We ran r2SCAN+rVV10 on As4S5 (P21/m) and found that its lattice energy is 140.8 kJ mol⁻¹.
When monoclinic C2H6P2S6 (#14) is calculated with r2SCAN+rVV10, the lattice energy is 116.0 kJ mol⁻¹ and the lattice energy E_latt excluding the dispersion term is 39.8 kJ mol⁻¹.